First-principles data

r²SCAN predicts that Ba2FeNbO6 (Fm-3m) (remark: not the ground state) has a calculated widest gap near the Fermi level of 1.064 eV and a calculated gap between filled and empty levels of 1.064 eV.
SevenNet-0 (machine-learned potential) gives the K(Bi) defect in Bi2Si3O9 (P6_3/m) (1 out of 4) a substitution energy of 2.0 eV.
LDA predicts that SbAlTe3(010) (P2_1/m) (d_slab = 8.1 Å) (remark: doubtful: it includes the strain energy of another functional's geometry) has a surface energy of 0.2 J/m².
r²SCAN predicts that the neutral V(Cd) defect (site 3 of 6) in Cd6ZnSe3Te4 (P1) (28-atom supercell) has a mean outward shift of the defect site's first shell of neighbours of -0.145 Å and a largest shift of a host atom of 0.190 Å.
HSEsol gives MgCd2Se3(10-10) (P-3m1) (d_slab = 10.3 Å) a calculated smallest direct gap of 1.175 eV.
r²SCAN predicts that Rb2MnI6 (Fm-3m) has a largest spin moment on one atom of 3.696 μB.
PBEsol gives the neutral V(O) defect (next to 2 Ru and 1 W) in RuWO5 (Amm2) (relative to the pure elements, supercell of 28 atoms) a formation energy of 3.2 eV.
r²SCAN+SOC predicts that the neutral Rh(P) defect in LaRh2P2 (P3_221) (30-atom supercell) has a density of states within about 0.4 eV of the Fermi level of 0.447 states/eV per atom.
HSE06 gives RuCo2Ni3Al6 (I4mm) a density of states within about 0.4 eV of the Fermi level of 0.172 states/eV per atom, a spin polarisation near the Fermi level of 13.37 % and a largest spin moment on one atom of 1.423 μB.
r²SCAN gives the Pt(Ni) defect (site 3 of 3) in Fe6CoNi3 (P4mm) (16.7% Pt doping) a lattice constant a of 2.541 Å, a lattice constant c of 18.11 Å, a mean distance from the doped site to its 12 nearest neighbours of 2.587 Å and a change in volume per atom of 2.742 %.
r²SCAN+D3(BJ)-ATM gives CdSnO3 (R3c) (remark: doubtful: it includes the strain energy of another functional's geometry) a formation energy of -1.7 eV per atom.
r²SCAN gives Ba7SrIr2S12 (R32) (remark: doubtful: the average over energy may be far from the value at the Fermi level itself, and can even change the other way) a density of states within about 0.4 eV of the Fermi level of 0.595 states/eV per atom.
HSE06 gives Sc2RuZn4 (P4/nmm) (remark: doubtful: it includes the strain energy of another functional's geometry) a formation energy of -0.4 eV per atom.
HSE06 predicts that the neutral N(i) defect in NbIrCo4 (F-43m) (24-atom supercell) has a largest spin moment on one atom of 2.191 μB.
PBEsol predicts that InGa4AlSb6 (Cm) has a formation energy of -0.1 eV per atom.
PBEsol gives a neutral Cu-on-Se antisite (next to 3 Cu and 1 Ge) in TiCu6GeSe8 (I-4m2) (32-atom cell) a mean outward shift of the defect site's first shell of neighbours of 0.099 Å and a largest shift of a host atom of 0.291 Å.